Simulation summary

Task: estimate the HSE06 result for cubic As1 N1 Pd1 [P213] (remark: doubtful: it includes the strain energy of another functional's geometry).
Answer: ΔE_mix vs. Pa-3 PdN2 and Pa-3 PdAs2 153.9 meV atom⁻¹